Calculated properties

Task: estimate the r²SCAN result for Ca3Mn6NiO16 (Cm).
Answer: V/N 11 Å3/atom

Task: estimate the HSE result for N5SiVZn3 (P21).
Answer: theoretical energy band gap 2.9 eV

Q: What does GGA-PBE give for rhombohedral HgMnO3?
A: The V/N is 11 Å3/atom.

Task: estimate the HSE result for Ag2F7Pa (C2/c).
Answer: theoretical energy band gap 3.9 eV

Q: What does GGA-PBE give for K2RuN2 (I4/mmm)?
A: The E_form is 0.5 eV/atom.

Q: What does r²SCAN give for K3Nb(O2)4 (I-42m)?
A: The theoretical energy band gap is 3.3 eV.

Task: estimate the r2SCAN+rVV10 result for BaSb2V2 (I4/mmm).
Answer: V/N 27 Å3/atom

Q: What does GGA-PBE give for CrV(BO3)2 (R-3)?
A: The density is 4.07 g/cm^3, the E_hull (compound itself excluded from the hull) is 19 meV/atom and the cohesive energy of the solid is 6.30 eV/atom.

Task: estimate the GGA-PBE result for F6PdZr (R-3).
Answer: V/N 18 Å3/atom

Q: What does r2SCAN+rVV10 give for AuClSr (Pnma)?
A: The magnetic moment per atom is 0.0 μB/atom.

Q: What does GGA-PBE give for FeHfSb (F-43m)?
A: The largest atomic magnetic moment is 1.10 μB, the saturation magnetization is 0.20 T, the Fermi-level spin polarization magnitude is 98 % and the energy of the lowest non-ferromagnetic order relative to the ferromagnetic state is 34 meV per magnetic atom.

Task: estimate the r²SCAN result for CsNi3PbSn4 (P3m1).
Answer: magnetic moment per atom 0.0 μB/atom